We ran ωB97M-V//PBE0-D3(BJ) on gaseous PbMe (remark: spin-orbit coupling is treated only roughly) and found that its ground-spin-state multiplicity is 2.
When gaseous Ti(NMe2)3(SH) is calculated with PBE0-D3(BJ), the shortest centre–ligand Ti–N bond length is 1.871 Å, the maximum Ti-N distance between the central atom and its ligands is 1.881 Å, the Ti-S bond length (central atom to ligand) is 2.363 Å, the intrinsic atomic orbital charge on the central Ti is 1.24 e and the q(Ti) of the central atom from Bader analysis is 2.05 e.
We ran LAK ΔSCF on r2SCAN geometries on an In atom (neighbours O at 2.11, 2.12, 2.17, 2.34 and 2.39 Å; H at 1.89 Å; nearest metal Zn at 2.94 Å; 1.89 Å from the defect) at interstitial H (charge -1; as H on metal; nearest metals In at 1.9 Å, In at 2.0 Å, In at 2.2 Å, Zn at 2.9 Å and Ga at 3.2 Å) in amorphous multicomponent oxide with In, Ga and Zn cations in a mole ratio of 2:2:1 (remark: not checked against measurements; a learned potential made the glass; usually not the lowest form at this charge; without the cell's charged background, about 0.2 eV higher per unit of positive charge) and found that its indium 3d core-level binding energy minus its mean value in the film without defects is -0.12 eV.
We ran HSE06 on a H–C defect pair (H_i–C_Al) in α-alumina [No. 167] (charge -1, spin 1/2, about C1 symmetry, nucleus: Al with 6 O at 1.84 to 2.13 Å, 3.08 Å from the atom with the most spin) (remark: this charge is never the stable one) and found that its quadrupole coupling constant CQ(²⁷Al) is 5.19 MHz, its EFG asymmetry parameter η is 0.55, its Voronoi spin population of the atom is 0.004 electrons, its s-orbital spin population in the atom's PAW sphere is 0.001 electrons, its PAW-sphere p spin population of the atom is 0.002 electrons and its atomic d spin population ρd (PAW sphere) is 0.001 electrons.
We ran HSE06 on an O vacancy close to the interface of polar 4H-SiC surfaces with nitrided SiO2 (2.3 Å into the amorphous SiO2 from interface 2, the C face, (000-1), of 4H-SiC against nitrided SiO2, at a site bonded to 2 Si) (remark: one site in one model; this method missed its lab check) and found that its isotropic part of the 29Si hyperfine tensor at the atom with the largest spin, charge state +1 is -887.1 MHz.
We ran transition-state theory on r2SCAN+rVV10 on the reaction O-H* + HfCl4 → O-HfCl3* + HCl on a-SiO2 with an OH site density of 4.1 sites/nm² (1.45 nm² cell, gas at 10 Pa) (remark: not checked against measurements; one patch of a glass that a learned potential made; the slab has a lower form) and found that its Ea for desorption of the gaseous product (Arrhenius, 250 °C) is 0.42 eV, its log10 of the frequency factor for desorption of the gaseous product in s⁻¹ at 250 °C is 15.6 and its log10 k in s⁻¹ for the product desorption step at 250 °C is 11.6.
We ran ωB97M-V/SMD//B3LYP-D4 on intermediate IM2 in the attack of HF on Ge(OH)3-SiH3 (a molecular model of SiGe) leading to Ge–Si cleavage in water (3 further explicit waters, etchant at 1 mol/L, associative path; at this point: with the bond broken and a new group on the center) and found that its IAO charge on the central Ge atom is 1.84 e, its IAO partial charge of the leaving silicon atom is -0.21 e and its WBI of the newly formed Ge–F bond is 0.63.
When CO adsorbed on Ir(211) is calculated with detailed balance with unit sticking on r2SCAN+rVV10//rev-vdW-DF2 (remark: the same calculation in rev-vdW-DF2 missed its lab check on binding energies), the log10 k_des (s⁻¹) at 200 °C is -12.5, the log10 k_des (s⁻¹) at 300 °C is -7.6 and the log10 k_des (s⁻¹) at 400 °C is -4.2.
When the etch step *RuF3 + *F → RuF4(g) (the Ru is an adatom, and takes F from the terrace) on Ru(0001) whose terrace holds 4.0 F atoms per nm² (1.01 nm² cell) is calculated with rev-vdW-DF2//r2SCAN+rVV10 (remark: not checked against measurements; the open-shell product is less sure), the E_rxn to the isolated products is 4.40 eV.
We ran optB88-vdW//rev-vdW-DF2 on the reaction Ru(acac)2(CO)2* → Ru(CH3C(O)CC(CH3)O)(acac)(CO)2* + H* on Al-terminated RuAl(100) precovered with 1.9 acac per nm² (1.61 nm² cell, acac: acetylacetonate) (remark: the same calculation in rev-vdW-DF2 missed its lab check on clean surfaces' barriers; the barrier may be too high, as the path starts above the reactants' lowest state; any barrier to entering the layer is left out) and found that its transition-state energy relative to the gas-phase reactant is -2.71 eV.
We ran HSE06 ΔSCF on r2SCAN+rVV10 geometries on an O atom (in ClMoO2; bonded to Mo, and to Ga of the surface) of the adsorbed product of the step MoO2Cl2 → MoO2Cl* + Cl* on clean GaN(10-10) (coverage 1.01 per nm²) (remark: its lab check passed, but had no case like this; the product may have lower forms; less sure, as electrons probably drifted into a level that the hole pulls down) and found that its O 1s XPS binding energy referred to the vacuum level of the surface before adsorption and calibrated to a single measured peak is 535.67 eV.
We ran HSE06 on interstitial B in orthorhombic lead zirconate (remark: this charge state isn't settled) and found that its nearest-neighbour B–O distance, charge state +3 is 1.37 Å, its nearest-neighbour B–O distance, charge state +1 is 1.48 Å and its nearest-neighbour B–O distance, charge state -1 is 1.47 Å.
We ran DD-r2SCAN on interstitial C in β-Si3N4 [P63/m] (net spin 0 μB at charge +2 and 1 μB at charge +1) (remark: such values missed their lab check) and found that its relaxation energy in charge state +2, from the equilibrium geometry of charge state +1 is 1.01 eV, its Huang–Rhys S of the final charge state +2 after a vertical transition at the geometry of charge state +1 is 21, its effective harmonic phonon energy of the q = +2 potential energy curve in the +2/+1 configuration coordinate diagram is 41 meV, its relaxation energy in charge state +1, from the equilibrium geometry of charge state +2 is 1.68 eV, its Huang–Rhys S of the final charge state +1 after a vertical transition at the geometry of charge state +2 is 31 and its effective harmonic phonon energy of the q = +1 potential energy curve in the +2/+1 configuration coordinate diagram is 50 meV.
When an O atom (bonded to 1 In, 1 Ga and 1 Zn at 1.78 to 2.07 Å) in amorphous InGaZnO4 (a-InGaZnO4) (defect-free, quenched sample 1) is calculated with r2SCAN with semicore states (remark: such values missed their lab check; a learned potential made the glass), the ¹⁷O C_Q is 5.07 MHz.
We ran ωB97M-V//ωB97X-D3(BJ) on the gas-phase dissociation AlMe3(OMe2)⁺ → AlMe2(OMe2)⁺ + CH3 (remark: not checked against measurements) and found that its dissociation energy (T = 0 K) is 0.48 eV.
When the band of the Si-O stretch of OH bonded to Si (2 modes per cell) at the reacting site before the step O-H* + HfCl4 → O-HfCl3* + HCl on Si(100)-(2×1) with coadsorbed OH and H (one pair per dimer, all OH along one edge of the dimer row) (1.2 nm² cell) is calculated with rev-vdW-DF2, the mean length of the bonds involved in the stretch is 1.685 Å.